Calculated properties

Task: estimate the r2SCAN+D3(BJ)-ATM+SOC result for SrAgTaS4 (space group P2_1/m).
Answer: E_form -1.30 eV per atom

Task: estimate the r2SCAN+D3(BJ) result for a sheet of PtSSe (space group R-3m) (1 layer).
Answer: E_form -0.36 eV per atom

Q: What does r2SCAN+D3(BJ) give for HfTiPd4Al2 (space group P-6m2)?
A: The E_form is -0.77 eV per atom.

Q: What does PBEsol give for Si4As3NO2 (space group P1)?
A: The E_form is -0.86 eV per atom.

Q: What does HSE06 give for Ti2VC2 (space group C2/m) (remark: doubtful: it includes the strain energy of another functional's geometry)?
A: The E_form is -0.81 eV per atom.

Q: What does r2SCAN give for Nb6Mo5Pt (space group Immm)?
A: The E_form is -0.24 eV per atom.

Task: estimate the LDA result for Sb2SSe2 (space group R-3m).
Answer: E_form -0.34 eV per atom

Task: estimate the SevenNet-l3i5 (machine-learned potential) result for Mg3Y3RhPd2 (space group P-62m).
Answer: E_form -0.68 eV per atom

Q: What does PBEsol give for Au2AgIn2 (space group Pmmn)?
A: The E_form is -0.15 eV per atom.

Task: estimate the HSE06 result for TiTaMo4 (space group Cmmm) (remark: doubtful: it includes the strain energy of another functional's geometry).
Answer: E_form -0.17 eV per atom

Task: estimate the MACE-MPA-0 (machine-learned potential) result for ZrTa3Al2C2 (space group P3m1).
Answer: E_form -0.59 eV per atom

Task: estimate the HSE06 result for FeZn (space group P4/mmm) (remark: doubtful: it includes the strain energy of another functional's geometry).
Answer: E_form 0.05 eV per atom

Q: What does r2SCAN+D3(BJ) give for Ba2Mg6In (space group C2/m)?
A: The E_form is -0.13 eV per atom.

Q: What does HSE06 give for Fr2WOCl5 (space group I4mm) (remark: doubtful: it includes the strain energy of another functional's geometry)?
A: The E_form is -1.63 eV per atom.

Q: What does r2SCAN give for BiSbGe2O7 (space group C2)?
A: The E_form is -1.59 eV per atom.

Q: What does HSE06 give for YScMn2CSi2 (space group Cm) (remark: doubtful: it includes the strain energy of another functional's geometry)?
A: The E_form is -0.34 eV per atom.

Task: estimate the r2SCAN result for NiRu2Cu2Al5 (space group Cm).
Answer: E_form -0.37 eV per atom

Task: estimate the WC result for NaMg2AlS4 (space group I-42m) (remark: doubtful: it includes the strain energy of another functional's geometry).
Answer: E_form -1.33 eV per atom

Q: What does rev-vdW-DF2 give for V4Al5 (space group I4/mmm) (remark: doubtful: it includes the strain energy of another functional's geometry)?
A: The E_form is -0.17 eV per atom.

Q: What does r2SCAN+SOC give for Cu3AgZn2Sn2S8 (space group P1)?
A: The E_form is -0.52 eV per atom.

Q: What does r2SCAN+rVV10 give for osmium disilicide (OsSi2) (space group Cmce)?
A: The E_form is -0.48 eV per atom.
When it is measured, the formation enthalpy is -114.7 kJ/mol, or -0.3963 eV/atom.

Task: estimate the r2SCAN+D3(BJ) result for Bi2Sb3GaTe9 (space group Cm).
Answer: E_form -0.18 eV per atom

Q: What does MACE-MPA-0 (machine-learned potential) give for SrCaPd2P2 (space group Pmm2)?
A: The E_form is -1.02 eV per atom.

Task: estimate the PBEsol result for SrCaAu2Sn2 (space group P-3m1).
Answer: E_form -0.75 eV per atom